First-principles data

compound & space group & theory & remark & formation energy [eV/atom] \\
\hline
trigonal ordered Ba0.5Sr0.5ZnSn & No. 164 & r²SCAN & - & -0.63 \\
Pd5In & C2/m & HSE & - & -0.46 \\
orthorhombic Mo2RhCo5 & No. 38 & PET-OMat-S (machine-learned potential) & - & -0.08 \\
monoclinic Au3AsSeS2 & No. 8 & optB88-vdW & - & -0.01 \\
cubic Hf3Al & No. 223 & HSE & - & -0.11 \\
Ba6Bi3S2 & I4/mmm & r²SCAN & - & -1.48 \\
orthorhombic CdSnBi2 & No. 59 & optB88-vdW & doubtful: it includes the strain energy of another functional's geometry & 0.07 \\
tetragonal LiFeSe2 & No. 141 & WC & doubtful: it includes the strain energy of another functional's geometry & -0.50 \\
hexagonal Hf2N2Se & No. 194 & DFT-LDA & - & -2.17 \\
monoclinic Cs2SrSnGeTe4 & No. 8 & mBEEF & doubtful: it includes the strain energy of another functional's geometry & -0.96 \\
rhombohedral Ni2CuSn4 & No. 166 & DFT-LDA & doubtful: it includes the strain energy of another functional's geometry & -0.21 \\
Y3N2 & R-3m & MACE-MPA-0 (machine-learned potential) & - & -1.38 \\
CaNiSi2 & P63/mmc & HSE & - & -0.57 \\
tetragonal BaPdPb3 & No. 107 & DFT-LDA & - & -0.52 \\
triclinic ordered VS1.5Te0.25Se0.25 & No. 1 & TM & doubtful: it includes the strain energy of another functional's geometry & -0.89 \\
Nd2Cu2Cd & Immm & r²SCAN & doubtful: it includes the strain energy of another functional's geometry & -0.22 \\
tetragonal Rb2KNbO4 & No. 121 & vdW-DF2 & - & -2.52 \\
trigonal LaPtSbO6 & No. 163 & GGA-PBEsol & - & -1.89 \\
trigonal Hf2TiW3C2 & No. 156 & DFT-LDA & doubtful: it includes the strain energy of another functional's geometry & -0.14 \\
tetragonal ScSe4 & No. 124 & rSCAN & doubtful: it includes the strain energy of another functional's geometry & -0.85 \\
ScRhAuSn & I-4m2 & BEEF-vdW & doubtful: it relaxed to a cell whose proportions differ from the given one's by over 8% & -0.60 \\
Pb7S2Se2Te3 & C2/m & r²SCAN & - & -0.59 \\
monoclinic In2NbBr6 & No. 12 & GGA-PBEsol & - & -0.90 \\
orthorhombic Mn3Cu2Ag3 & No. 71 & GGA-PBEsol & - & 0.30 \\